At the r2SCAN meta-GGA level, Ba1 Pt9 Y2 (R-3m) shows a computed bandgap of 0.0 eV.
According to HSE06 hybrid DFT, LiEuYSe3 (C2/m) has a computed min. direct gap of 1.09 eV.
At the r2SCAN+rVV10 level, C12H6N2O4Pb (Pmn21) shows an E_f of -0.3 eV/atom.
At the r2SCAN+U level, Fe1 O13 Te6 (P-1) shows a V_zz(Fe) of -17.8 ×10²¹ V/m² and a η_Q(Fe) of 0.93.
At the r2SCAN+rVV10 level, I6 In1 Ru1 (C2) shows an in-plane hole effective mass of 2.2 m_e, a m_dh* of 2.9 m_e, a N_v at room temperature of 1.2e+20 per cm³, an energy separation to the next valence band of the same spin of 0.09 eV and an energy distance to the opposite-spin VBM of 0.22 eV.
According to r2SCAN meta-GGA, ordered Ba0.5Ca0.5Au2Sn (R-3m) has a cell volume per atom of 25 Å³ per atom.
At the r2SCAN meta-GGA level, Ge2 Ni1 Y1 (Cmcm) shows an average interband ε₂ between 800 and 2500 nm of 27.
According to r2SCAN meta-GGA, Sr2Cu3In (Fmmm) has a lightness in the CIE L*a*b* color space of 82, a CIELAB red-green coordinate a* of 0.00, a CIE b* of 8 and a CIELAB chroma C* of 8.